BaSrLa₂Pt₈ in Immm, orthorhombic was studied in r2SCAN+SOC, where its N(E) within ~0.4 eV of EF equals 0.592 states/eV per atom.

Sc₂InGa₂N₅ in C2/m, monoclinic (on the lattice of Sc2InAl2N5) was studied in TASK, where its computed bandgap equals 2.88 eV.

Al₂GaB₂P₅ in Cm, monoclinic (+3% uniaxial strain along [010]) was studied in r2SCAN, where its average volume per atom equals 16.9 Å³/atom.

PbCdSSe in C2/m, monoclinic was studied in LDA, where its average volume per atom equals 23.2 Å³/atom.

Within rVV10, ScBrI2 in C2/m is found to have a lowest ω_opt(Γ) (< 0 if imaginary) of 34.43 1/cm.

Within HSE06, CuAu-ordered Ga₀.₅Al₀.₅N (+3.38% shear strain between [100] and [001]) is found to have a computed bandgap of 4.11 eV.

AgTlGeSe₄ in I4̄, tetragonal (on the lattice of AgInGeSe4) was studied in r2SCAN (remark: without LO-TO splitting), where its highest optical phonon frequency at Γ equals 270 1/cm.

ordered ZnSe₀.₄Te₀.₆ in R3m, rhombohedral was studied in r2SCAN, where its average volume per atom equals 26.2 Å³/atom.

Within MACE-MPA-0 (machine-learned potential), HfSn₃S₅Se₃ in R3m, rhombohedral is found to have an enthalpy of formation of -0.63 eV per atom.

InGa2AlAs4 in Amm2 was studied in HSE06, where its maximum zone-centre vibrational frequency of the computational cell equals 355.6 1/cm and its ΔE_mix vs. Amm2 In₃AlAs₄ and Amm2 Ga₃AlAs₄ equals 16.52 meV atom⁻¹.

Within LDA, BAl3Sb4 in R3m is found to have a N(E) within ~0.2 eV of EF of 0.031 states/eV per atom.

Within PBEsol, AgSbSn in I4mm, tetragonal is found to have a (ρλ)_c of 13.49 10⁻¹⁶ Ω m².